First-principles data

Within LDA, TiFeCoGa [F-43m, no. 216] is found to have a N(E) within ~0.2 eV of EF of 0.177 states/eV per atom and a mean magnitude of the group velocity on the Fermi surface of 2.436 10⁵ m/s.